| compound | symmetry | theory | calculated VBM–CBM gap [eV] |
|---|---|---|---|
| Rb3Mn4F12 | Pmmm | r2SCAN meta-GGA | 0.00 |
| CsRbTe | Pnma | HSE06 hybrid DFT | 2.66 |
| Cs<sub>2</sub>HgF<sub>4</sub> | I4/mmm | HSE06 hybrid DFT | 3.72 |
| Cs<sub>2</sub>PbHgF<sub>6</sub> | Fm-3m | an optimally tuned hybrid with spin-orbit coupling | 4.96 |